DFT results

Crystal; Space group; System; Theory; Remark; Result
clean (111) surface of aluminum; -; "surface Al atom (bonded to 8 Al, and to W of the adsorbate; 0.1 Å below the adsorbate-free surface's top heavy atom) beside the adsorbed product of the step WCl4* → WCl3* + Cl* (earlier: WCl5 dissociates at its bond to Cl), surface coverage 0.91 nm⁻²"; r²SCAN+rVV10; the product may have lower forms; "shortest bond length Al-Al 2.56 Å; longest bond length Al-Al 3.02 Å; bond length Al-W (to the adsorbate) 2.56 Å"
hexagonal vanadium disilicide; P6_222, no. 180; freestanding 1.07 nm (10-11) film, 23 atomic planes, both surfaces truncated at the Si plane 0.60 Å above the next Si plane, current in the [11-2-3] direction at 300 K; RPBE on rescaled r²SCAN geometries; "not checked against measurements; functionals differ widely on its moments"; "ballistic conductance per width 3.86 G₀/nm; ballistic conductance per cross-sectional area 0.275 ×10¹⁵ S/m²; ratio to the bulk's ballistic conductance per area 0.615; ratio to the bulk's conductivity (at the same constant relaxation time) 0.309"
diamond (space group Fd-3m) doped with 3.12 at.% substitutional antimony on carbon sites (5.5×10²¹ atoms/cm³); -; periodic charge-neutral doping, pristine r2SCAN lattice constants; DFT-r2SCAN; not checked against measurements; calculated change in the band gap from the dopants' lattice strain alone -0.239 eV
CH3CH(CH3)NCCH2 adsorbed on Al/Cu-terminated η2-CuAl(001) (axes b < c < a); -; -; detailed balance with unit sticking on r²SCAN+rVV10//rev-vdW-DF2; the same calculation in rev-vdW-DF2 missed its lab check on binding energies; "log10 of the desorption rate constant in s⁻¹ (200 °C) -9.6; log10 of the desorption rate constant in s⁻¹ (300 °C) -4.6; log10 of the desorption rate constant in s⁻¹ (400 °C) -1.1"
monoclinic zirconium oxide; P2_1/c, no. 14; pair made of O-site Cl and Zr-site Mg, charge -2, spin 1/2, on the O site with 3 Zr at a mean 2.09 Å, about C1 symmetry, nucleus: Zr with 7 O at 2.03 to 2.28 Å, 3.98 Å from the atom with the most spin; DFT-HSE06; "hardly checked against measurements for such a metal; the orbital term is left out, and may be large; the isotropic part lacks core polarization"; axial ⁹¹Zr hyperfine coupling b (A∥ = a + 2b) 0.81 MHz
acid dissociation [Ru(C2O4)2(H2O)2]⁻ ⇌ [Ru(C2O4)2(OH)(H2O)]²⁻ + H⁺ in aqueous solution; -; ligand, in any protonation state: oxalate; r²SCAN-D4/SMD//B3LYP-D4 with 12 explicit outer waters; "the same calculation in ωB97M-V/SMD missed its lab check; the method's mean absolute error on like measurements is 2.6 log units"; pKa at 25 °C 6.6
α-cristobalite SiO2(101) surface with 4.9 single silanol groups/nm²; -; "reaction Ga-O-H* + SiMe3(NMe2) → Ga-O-SiMe3* + HNMe2 (next cycle's ligand exchange; following O-H* + GaMe3 → O-GaMe2* + CH4 and then O-GaMe2* + H2O → O-GaMe(OH)* + CH4 and then O-GaMe(OH)* + H2O → O-Ga(OH)2* + CH4; the grafted Ga is bonded to one O and one OH of the surface), periodic cell with a 1.63 nm² cross section"; rev-vdW-DF2//r²SCAN+rVV10; "not checked against measurements; includes a rearrangement of the surface; the starting surface has a lower form"; adsorption energy before reaction (negative if bound) -1.33 eV
near-surface diffusion of O away from the bulk in Ni/Si-terminated NiSi(010); -; b < a < c, O coverage 1.7 nm⁻², from the lowest-energy site at 2.15–4.3 Å depth to that at ≤ 2.15 Å; rev-vdW-DF2 + harmonic transition-state theory; "not checked against measurements; metastable, as a structure with a displaced host atom lies lower; rough, as the saddle is mainly a motion of other atoms; the saddle leads to a state with a displaced host atom"; "log10 of the rate constant in s⁻¹ (200 °C) 10.5; log10 of the rate constant in s⁻¹ (300 °C) 11.0; log10 of the rate constant in s⁻¹ (400 °C) 11.2"
slab of GaN(0001) passivated with OH on ¾ of its uppermost Ga atoms and H2O on the remaining ¼; -; etch step *Ga + *OH + HBr(g) → *Ga-Br + H2O(g) (HBr turning OH into H2O), lateral cell area of 1.05 nm²; r²SCAN+rVV10; "not checked against measurements; the polar slab has an unscreened field; the surface is metastable, as it has a lower form"; reaction energy (from the separated reactants to the separated products, at the best site found) -0.69 eV
SiO2 on Si3N4; -; "O atom (bonded to 3 Si at 1.78 to 1.92 Å; 4.4 Å from the defect's centre; 1.7 Å into the amorphous SiO2 from the interface) at an O vacancy (charge +2; 5.2 Å into the amorphous SiO2 from the interface) in a stack"; DFT-HSE06; one small model of the interface; intrinsic-atomic-orbital (IAO) charge of O (ground state) -0.82 e
In dangling bond (back-bonded to two P and one O) near the Al2O3/In-terminated InP(001) interface; -; 0.4 Å into the InP from interface 2, the lower cation-terminated (001) face of InP against Al2O3, total charge 0, reaction: In-H → H in one of that atom's back bonds; RPBE + transition-state theory with a kT/h prefactor; "one path at one site in one model; the bonds that change differ from those named; not checked against measurements"; "log10 of the zero-point-corrected forward rate per second (at 125 °C) -1.2; log10 of the zero-point-corrected forward rate per second (at 400 °C) 4.8"
free-standing (001) slab of polar orthorhombic (Pca21) Hf0.5Zr0.5O2 with 6 cation layers; -; polar axis c, Hf and Zr in alternate planes, with 2 × (O added as a peroxide) on each face per 26 Å² cell, faces named by its polarization as cut; r²SCAN+rVV10; "not checked against measurements; the film left that phase as it relaxed, and what it became depends on the search"; vacuum level at the polarization's positive face minus that at its negative face 0.02 eV
amorphous gallium zinc oxide with an atomic Ga:Zn ratio of 1:5; -; "12 O atoms (those within 4 Å of the defect) at interstitial H (charge -1; as H on metal; nearest metals Zn at 1.7 Å, Zn at 1.8 Å, Zn at 2.8 Å, Zn at 3.3 Å and Zn at 3.4 Å)"; DFT-r2SCAN; "not checked against measurements; a learned potential made the glass; usually not the lowest form at this charge; without the cell's charged background, about 0.2 eV higher per unit of positive charge"; mean initial-state O 1s binding-energy shift (relative to the same atoms without the defect) -0.18 eV
N-containing O vacancy near the interface of Al2O3 on an As-terminated In0.5Ga0.5As(001) surface; -; 1.0 Å inside the amorphous Al2O3 layer from interface 1, the top As-terminated (001) In0.5Ga0.5As face; DFT-HSE06; "one site in one model; this method missed its lab check"; isotropic As-75 hyperfine coupling of the atom with the most spin (charge state 0) -20.7 MHz
Al(CH3CH(CH3)O)(CH3)2(g) + CH3CH2OH(g) → Al(CH3CH(CH3)O)(CH3CH2O)(CH3)(g) + CH4(g); -; -; ωB97X-D3(BJ); -; "Al-O distance (new bond in the first product) 1.69 Å; Al-O Mayer bond order (new bond in the first product) 1.16; Hirshfeld charge on the Al in the first product 0.64 e; H-C distance (new bond in the second product) 1.10 Å; H-C Mayer bond order (new bond in the second product) 1.00"
amorphous indium gallium oxide with an atomic In:Ga ratio of 1:1; -; "O atom (bonded to 1 In and 2 Ga; 3.02 Å from the defect) at an O vacancy (charge +2; the missing O was bonded to 3 In; nearest metals In at 2.7 Å, In at 2.7 Å, Ga at 2.8 Å, In at 2.9 Å and In at 3.2 Å)"; DFT-r2SCAN; "such values missed their lab check; a learned potential made the glass"; "quadrupole coupling C_Q of ¹⁷O 4.86 MHz; field-gradient asymmetry η 0.56"
MoO2I2(ads) → MoO2I(ads) + I(ads) on Mo(110) at a Zn precoverage of 14.3 nm⁻²; -; simulation cell of 1.12 nm² in the surface plane; rev-vdW-DF2; -; "Mo-I distance in the transition state (breaking bond) 3.50 Å; magnitude of the transition state's imaginary frequency (rigid slab) 26 cm-1; net Bader charge on the adsorbate in the transition state -1.23 e; zero-point correction to the forward barrier 0.00 eV"
TiO2 rutile with mixed substitutional and interstitial B doping (3 Ti-site B and 1 B_i per 16 f.u.); -; lowest in energy of the configurations sampled, zero-stress P1 structure, undistorted rutile axes a ≤ b, monodomain at 0 K with strain held fixed; DFT-PBEsol; "the same calculation in r2SCAN+rVV10 missed its lab check; the rutile cell can't hold a distortion that may lower it; the cell is polar, so this may be a frozen ferroelectric's response; undoped rutile TiO2 comes out much too soft"; "mean static permittivity 77.6; static permittivity along a 84.7; static permittivity along b 85.8; static permittivity along c 62.3"
am-In2O3; -; "In atom (bonded to 6 O; 2.93 Å from the defect) at interstitial H (charge +1; as a hydroxyl; nearest metals In at 2.6 Å, In at 2.7 Å, In at 2.7 Å, In at 2.9 Å and In at 2.9 Å)"; DFT-r2SCAN; "not checked against measurements; a learned potential made the glass; without the cell's charged background, about 0.2 eV higher per unit of positive charge; with the core hole its sign may differ"; "initial-state In 1s binding-energy shift (relative to its element's mean in the defect-free film) -0.13 eV; initial-state In 1s binding-energy shift (relative to the same atom without the defect) 0.08 eV"
C interstitial near the interface of SiO2 on both c-plane faces of 4H-SiC (model no. 3); -; 4H-SiC(000-1)/a-SiO2, C face, interface 2, 5.0 Å into a-SiO2, with 1 O + 1 Si nearest neighbours in charge state +2 and 1 O + 2 Si in charge state -2; DFT-HSE06; "one site in one model; a metastable level; includes a wider rearrangement of the stack; not converged with the cell's size; this method missed its lab check; includes rebonding"; "vertical level above valence band of 4H-SiC (charge +2 to +1) 2.83 eV; relaxation energy after the vertical transition (charge +2 to +1) 2.45 eV; mass-weighted displacement ΔQ between the charge states (+2/+1) 6.5 amu^½ Å"
amorphous indium zinc oxide with an atomic In:Zn ratio of 1:2; -; Zn atom (bonded to 4 O at 1.94 to 2.05 Å) (the lower in coupling of 2 such), quenched, defect-free, sample ID 5; r²SCAN with semicore states; "such values missed their lab check; a learned potential made the glass"; quadrupole coupling C_Q of ⁶⁷Zn -21.6 MHz
amorphous multicomponent oxide with In, Ga and Zn cations in a mole ratio of 1:3:6; -; "O atom (bonded to 4 Zn; 2.66 Å from the defect) at interstitial H (charge -1; as H on metal; nearest metals Zn at 1.7 Å, Ga at 1.7 Å, Zn at 2.5 Å, Zn at 2.9 Å and Zn at 3.1 Å)"; DFT-r2SCAN; "such values missed their lab check; a learned potential made the glass; usually not the lowest form at this charge; the sign means little, as η is near 1"; "quadrupole coupling C_Q of ¹⁷O -2.82 MHz; field-gradient asymmetry η 0.98"
amorphous gallium zinc oxide with an atomic Ga:Zn ratio of 2:1; -; "O atom (bonded to 1 Ga and 3 Zn; 3.26 Å from the defect) at interstitial H (charge -1; as a hydroxyl; nearest metals Ga at 2.4 Å, Zn at 2.5 Å, Ga at 2.7 Å, Zn at 2.8 Å and Ga at 2.9 Å)"; HSE06 on r²SCAN geometries; "such values missed their lab check; a learned potential made the glass; metals trap two of the electrons; includes a lasting rearrangement of the glass; the sign means little, as η is near 1"; quadrupole coupling C_Q of ¹⁷O -2.11 MHz
gas-phase protolysis Ru(CH2CHCH2)2(cod) + HCOOH → Ru(CH2CHCH2)(HCOO)(cod) + CH3CHCH2; -; cod: 1,5-cyclooctadiene; ωB97X-D3(BJ); -; "reaction entropy at 298 K and 1 bar 29.1 J/(mol K); zero-point contribution to the reaction enthalpy -5.1 kJ/mol"